Computed values

ZrS (P4/nmm) | optB86b-vdW | near-Fermi-level density of states (DOS, window half-width ≈ 0.4 eV) 0.616 states/eV per atom
TiV$_3$O$_8$ (Pm) | PBEsol | near-Fermi-level density of states (DOS, window half-width ≈ 0.4 eV) 0.352 states/eV per atom | electron spin polarization in an energy window around E$_F$ 73.82 % | largest single-site spin moment (m$_{max}$) 0.842 μB
cubic perovskite BaNbO$_3$ | HSE06 (remark: doubtful) | near-Fermi-level density of states (DOS, window half-width ≈ 0.4 eV) 0.247 states/eV per atom
Co$_4$Pt$_5$Cu (P4/mmm), Fe$_{\mathrm{Co}}$ (site 2 of 2), 12.5% Fe doping | r²SCAN | near-Fermi-level density of states (DOS, window half-width ≈ 0.4 eV) 0.703 states/eV per atom | electron spin polarization in an energy window around E$_F$ -52.98 % | total spin magnetic moment of the cell 21.06 μB | largest single-site spin moment (m$_{max}$) 3.397 μB
V$_2$Ru (I4/mmm), neutral B$_{\mathrm{i}}$, 27-site supercell | LDA | near-Fermi-level density of states (DOS, window half-width ≈ 0.4 eV) 0.886 states/eV per atom
MgYAg$_6$ (C2/m), neutral V$_{\mathrm{Ag}}$ (next to 8 Ag, 1 Mg and 3 Y), 32-site supercell | HSE06 | near-Fermi-level density of states (DOS, window half-width ≈ 0.4 eV) 0.342 states/eV per atom
Ta$_5$GaB$_2$ (Fmmm), neutral V$_{\mathrm{Ga}}$, 32-site supercell | LDA | near-Fermi-level density of states (DOS, window half-width ≈ 0.4 eV) 0.586 states/eV per atom
SnSi$_5$ (P3m1), neutral Si$_{\mathrm{Sn}}$ (site 1 of 2), 36-site supercell | LDA | near-Fermi-level density of states (DOS, window half-width ≈ 0.4 eV) 0.097 states/eV per atom